Simulation summary

formula & space group & theory & remark & formation energy [eV/atom] \\
\hline
indium germanide InGe & #227 & HSE06 hybrid DFT & doubtful: it includes the strain energy of another functional's geometry & 0.31 \\
AsSc₂Se & #123 & HSE06 hybrid DFT & - & -1.74 \\
intermetallic ScCu₄Sn & #216 & DFT-LDA & - & -0.25 \\
Mg2Hg5S7 & R3m & vdW-DF-cx & doubtful: it includes the strain energy of another functional's geometry & -0.55 \\